First-principles data

Ti4ZnC2 (Cmcm) / r²SCAN / average Bader volume of Ti: 10.3 Å³ / average Bader volume of Zn: 21.4 Å³ / average Bader volume of C: 13.9 Å³
RhBr3 (P-31c) / r2SCAN+rVV10 / d_NN(Rh–Br): 2.48 angstrom
K3Rh(C2O4)2Cl2·4H2O (C2/m) / r²SCAN / C44: 10.2 GPa / C55: 13.1 GPa / C66: 14.2 GPa / C15: 3.3 GPa / C25: 1.7 GPa / C35: 5.9 GPa
GaCoTh (P-62m) / r²SCAN / number of electrons in occupied 4s states per Ga atom: 1.1 / centre of gravity of the occupied Ga 4s states with respect to the Fermi energy: -6.42 eV / number of electrons in occupied 4p states per Ga atom: 2.1 / centre of gravity of the occupied Ga 4p states with respect to the Fermi energy: -2.55 eV
FeSe2F2 (Cmmm) / r²SCAN / average iron spin moment with its induced spin polarisation included: 4.11 Bohr magnetons
Ta6Mn5Ru (Immm) / r²SCAN / number of electrons in occupied 5d states per Ta atom: 4.0 / centre of gravity of the occupied Ta 5d states with respect to the Fermi energy: -3.18 eV / number of electrons in occupied 3d states per Mn atom: 6.0 / centre of gravity of the occupied Mn 3d states with respect to the Fermi energy: -2.17 eV / number of electrons in occupied 4d states per Ru atom: 7.3 / centre of gravity of the occupied Ru 4d states with respect to the Fermi energy: -3.81 eV
CdCeFrTe3 (Cmcm) / r2SCAN+rVV10 / electron effective mass along [100]: 11 m₀ / electron effective mass along the c axis: 19 m₀
Zr7MnCs3Cl20 (R-3c) / r2SCAN+rVV10 / m_e* (DOS): 18 m₀ / effective density of states at the conduction band edge at room temperature: 1.9e+21 cm⁻³ / energy separation to the next conduction band: 0.00 eV / effective mass (holes): 3.0 m₀ / density of states effective mass of holes: 4.6 m₀ / N_v at room temperature: 2.5e+20 cm⁻³
NbRu3Ba4O12 (R-3m) / r²SCAN / electric field gradient (EFG) V_zz at niobium nuclei: 2.32 ×10²¹ V/m² / EFG asymmetry parameter η at the Nb site: 0.00 / Nb quadrupolar coupling magnitude: 18.0 MHz / highest NQR transition frequency for Nb: 2.99 MHz
Fe10TiY (Pmmm) / r²SCAN / (ρλ)_max (worst transport axis): 18.7 ×10⁻¹⁶ Ω m² / transport spin polarization: 49 %
Mg8Zn (I4/mmm) / r²SCAN / zinc 3d density of states at the Fermi energy per eV per zinc atom: 0.005
BiP2O7 (P21) / r²SCAN / bandgap calculated with spin–orbit coupling (SOC): 0.00 eV